Computed values

Formula & Space group & Theory & Remark & Electronic part of the thermal conductivity at 300 K derived from the electrical resistivity via the W–F law [W/m-K] & B/G ratio & Longitudinal wave velocity [km/s] & Transverse elastic wave velocity vt [km/s] & Average acoustic velocity [km/s] & Debye temperature [K] & Minimum lattice thermal conductivity [W/m-K] \\
\hline
Sc₃NiPt₂In₃ & P6̄2m, hexagonal & r2SCAN & metallic, and in good metals electrons carry most of the heat & 19 & 2.61 & 4.39 & 2.21 & 2.48 & 279 & 0.70 \\
La₂Y₂Sn₂O & I4/mmm, tetragonal & r2SCAN & metallic, and in good metals electrons carry most of the heat & 5.1 & 1.73 & 4.48 & 2.56 & 2.84 & 282 & 0.59 \\
YPt₂B & P6₂22, hexagonal & r2SCAN & metallic, and in good metals electrons carry most of the heat & 11 & 3.12 & 4.42 & 2.09 & 2.36 & 277 & 0.75 \\
Pd₂AgSn₂ & P3̄m1, trigonal & r2SCAN & metallic, and in good metals electrons carry most of the heat & 70 & 3.37 & 3.97 & 1.83 & 2.06 & 227 & 0.58 \\